{"formula": "zincblende TeZn", "case": "uniaxial [001] strain of +0.8%", "measured": "unstrained TeZn (zincblende, F-43m): static permittivity 10.1 (single crystal)", "xc": "GGA-PBE", "remark": "doubtful", "static εr": 12.1}
{"formula": "orthorhombic CsGaOSe", "sg": "Pmm2", "case": "P = 4 GPa", "xc": "GGA-PBEsol", "calculated band gap Eg [eV]": 0.00}
{"formula": "monoclinic N₄NbO₄Ta₃", "sg": "Cm", "case": "biaxial ε∥ = -3%, (100) plane", "xc": "r²SCAN", "atomic volume [Å^3/atom]": 13.1}
{"formula": "LiCdPdSn", "sg": "F-43m", "xc": "LDA", "atomic volume [Å^3/atom]": 16.5}
{"formula": "tetragonal Hg₄S₃Te", "sg": "I4̄2m", "case": "biaxial ε∥ = +1.2%, (001) plane", "xc": "GGA-PBEsol", "atomic volume [Å^3/atom]": 27.7}
{"formula": "MgCoTe2", "sg": "P-4m2", "xc": "revPBE", "remark": "not the ground state; doubtful", "θD from elastic constants [K]": 184.5}
{"formula": "L12 CoNi₃", "sg": "Pm3̄m", "xc": "PET-OMat-S (machine-learned potential)", "formation energy [eV/atom]": 0.01}
{"formula": "Li4PbSe2I2", "sg": "P4/mmm", "xc": "mBJ", "harmonic mean of the directional hole effective masses [m₀]": 1.112}